At the r2SCAN level, the calcium platinum fluoride CaPtF$_{6}$ [P$\bar{3}$1c] shows a frequency of the highest polar LO mode of 648 cm⁻¹. According to r2SCAN, Pb3V2O8 [P21/c] has a frequency of the highest polar LO mode of 916 cm⁻¹. According to r2SCAN, Y3ONS2 [C2/m] has a frequency of the highest polar LO mode of 691 cm⁻¹. At the r2SCAN level, SrLa$_{4}$Al$_{4}$TiO$_{15}$ [Cmmm] shows a frequency of the highest polar LO mode of 783 cm⁻¹. According to r2SCAN and r2SCAN+rVV10, BaLaAgTe3 [P21/m] has a frequency of the highest polar LO mode of 164 cm⁻¹. According to r2SCAN and HSE06, the lanthanum iron tin sulfide La$_{6}$FeSn$_{2}$S$_{14}$ [P3] has a frequency of the highest polar LO mode of 403 cm⁻¹. At the r2SCAN+U and HSE06 level, the barium manganese tin oxide Ba$_{4}$MnSn$_{3}$O$_{12}$ [Im$\bar{3}$m] shows a frequency of the highest polar LO mode of 729 cm⁻¹. At the r2SCAN+U and HSE06 level, SrZnFe(PO$_{4}$)$_{2}$ [P$\bar{1}$] shows a frequency of the highest polar LO mode of 1183 cm⁻¹. At the r2SCAN+rVV10 and HSE06 level, the sodium gadolinium selenide NaGdSe$_{2}$ [R$\bar{3}$m] shows a frequency of the highest polar LO mode of 221 cm⁻¹. According to r2SCAN, BaSiTeO$_{6}$ [P312] has a frequency of the highest polar LO mode of 815 cm⁻¹. According to r2SCAN+U and PBEsol+U, Ba3Cr2WO9 [P63/mmc] has a frequency of the highest polar LO mode of 726 cm⁻¹. According to r2SCAN and r2SCAN+rVV10, TaOF$_{3}$ [Cmcm] has a frequency of the highest polar LO mode of 1060 cm⁻¹. At the r2SCAN level, NaErGeO$_{4}$ [Pnma] shows a frequency of the highest polar LO mode of 861 cm⁻¹. At the r2SCAN level, Cu$_{2}$InAlSe$_{3}$S [P1] shows a frequency of the highest polar LO mode of 423 cm⁻¹. According to r2SCAN and r2SCAN+rVV10, the thallium holmium selenide TlHoSe$_{2}$ [R$\bar{3}$m] has a frequency of the highest polar LO mode of 200 cm⁻¹. According to r2SCAN, the lithium gallium chloride LiGaCl$_{4}$ [P2$_{1}$/c] has a frequency of the highest polar LO mode of 417 cm⁻¹.